[rVV10] GeSeTe in Immm, at 3 GPa: atomic volume = 28.6 Å3/atom
[r2SCAN-L] TiSi2-type titanium digermanide, under uniaxial strain of +3% in the [100] direction, other dimensions fixed: DOS within ~0.2 eV of EF = 0.366 states/eV per atom
[GFN1-xTB (tight binding)] Pt5SSe8Te in P3m1, +1.5% biaxial strain in the (0001) plane: DOS within ~0.4 eV of EF = 0.341 states/eV per atom
[PBEsol] EuHgPb in P6₃mc (remark: doubtful): DOS within ~0.2 eV of EF = 0.872 states/eV per atom
[rVV10] HfTi₂SnS₈ in P3m1, at 3 GPa: atomic volume = 20.3 Å3/atom
[CAM-B3LYP] C₁₀H₂₄P₂O₄ in C2/m: calculated band gap = 8.15 eV
[vdW-DF2] Tl2SrZn2S4 in C2/m: calculated Eg^dir = 1.762 eV
[PBEsol] Hf₂IrPdSi₂ in P2₁/m: calculated band gap = 0.00 eV
[HSE06] Ca2SiO4 in P21/m: enthalpy of formation = -3.12 eV/atom [expt.: Ca2SiO4 (larnite, P21/c): formation enthalpy -2319.6 kJ/mol, or -3.4344 eV/atom (298 K)]
[DD-RSH-CAM] C₄I₄S₃ in P1̄: calculated Eg^dir = 1.906 eV
[TM] InAlTe2 in I4/mcm, started as I4/mcm (remark: doubtful: it includes the strain energy of another functional's geometry): enthalpy of formation = -0.35 eV/atom
[r2SCAN+rVV10] PtTaF₆ in C2/m: cell parameter a = 8.052 Å, b lattice parameter = 6.049 Å, c-axis lattice parameter = 4.953 Å, ρ_calc = 7.073 g/cm³, average nearest-neighbour interatomic distance = 1.948 Å, angle between the a and c axes of the conventional cell = 107.5 degrees
[PBEsol] Pd₂AlSi in P2₁/c: DOS within ~0.4 eV of EF = 0.238 states/eV per atom
[r2SCAN+SOC] W₃Sn in Pm3̄n: atomic volume = 16.7 Å3/atom
[PBEsol] CdSnSe in R3m: enthalpy of formation = 0.02 eV/atom
[PBEsol] MoAl₄ in I4/m: atomic volume = 15.1 Å3/atom
[PBEsol] NaCl-type chromium monocarbide: atomic volume = 8.2 Å3/atom
[r2SCAN] Cu₃AgTiTe₄ in I222, under biaxial strain of -2.4% in the (001) plane: energy relative to the unstrained structure = 7.022 meV/atom, mean in-plane stress (negative in compression) = -1.839 GPa
[HSEsol] Cu5Au5Sn2 in P2, at 2.5 GPa: atomic volume = 15.2 Å3/atom
[HSE06] Pb5HgS6 in C2/m, -0.8% biaxial strain in the (001) plane: average electron effective mass = 0.22 m_e
[r2SCAN] La4NiO8 in Cmmm: cell parameter a = 5.304 Å, b lattice parameter = 12.70 Å, c-axis lattice parameter = 5.307 Å, ρ_calc = 6.894 g/cm³, average nearest-neighbour interatomic distance = 2.093 Å
[PET-OMat-S+D3(BJ) (machine-learned potential)] InGa₇Te₃Se₅ in P3m1: C44 = 9.39 GPa, isotropic Poisson ratio (VRH) = 0.255
[mBEEF] scheelite-type barium tungstate: calculated Eg^dir = 5.182 eV
[r2SCAN] Ba₄AsS₃ in Pm3̄m, +3.6% biaxial (111) strain at constant perpendicular cell length (remark: doubtful): energy relative to the unstrained structure = 22.91 meV/atom
[CHGNet 0.3.0 (machine-learned potential)] UNi₂B₂C in I4/mmm, +1.5% [110] uniaxial strain: atomic volume = 10.7 Å3/atom
[PET-MAD-S 1.6 (machine-learned potential)] PdPbF₆ in R3̄m: C44 = 27.24 GPa, isotropic Poisson ratio (VRH) = 0.352, longitudinal wave velocity of the polycrystalline aggregate = 3.779 km/s, S-wave velocity of the polycrystalline material = 1.804 km/s, Debye temperature ΘD from the average sound velocity = 254.1 K
[MS0] VCd₃ in Pm3̄m (remark: doubtful: the cell isn't fully relaxed): DOS within ~0.2 eV of EF = 0.611 states/eV per atom, mean Fermi speed = 5.689 10⁵ m/s, spin polarization near the Fermi level = 13.71 %, maximum local spin moment = 2.570 Bohr magnetons
[PBEsol] YZnSn₂ in P4/nmm, +2.4% [100] uniaxial strain: DOS within ~0.2 eV of EF = 0.412 states/eV per atom, energy relative to the unstrained structure = 3.588 meV/atom, uniaxial normal stress (compression negative) = 2.144 GPa
[r2SCAN] Ca₄Al₄P₄CN₃ in I4mm, fixed Ca₄Fe₄P₄CN₃ cell: calculated band gap = 0.00 eV
[r2SCAN] Ca₃LaRh₄Sn₈ in Cm, at 3 GPa: atomic volume = 21.8 Å3/atom
[r2SCAN] Cd₂GeSiAs₄ in I4̄2m: DOS within ~0.2 eV of EF = 0.127 states/eV per atom
[SCAN+rVV10] Ti2TaCu6 in P6/mmm, at 4.5 GPa: atomic volume = 12.6 Å3/atom